DFT results

| Crystal | Space group | System | Theory | Remark | Result |
|---|---|---|---|---|---|
| InNb | I4/mmm, tetragonal | neutral N interstitial, 24-atom cell, Nb-rich growth conditions | r²SCAN+SOC | doubtful: it includes the strain energy of another functional's geometry | E_form -0.85 eV |
| Ba9Ge4O | C2/m, monoclinic | - | GGA-PBEsol | doubtful: it relaxed to a cell whose proportions differ from the given one's by over 8% | DOS within ~0.4 eV of EF 0.480 states/eV per atom |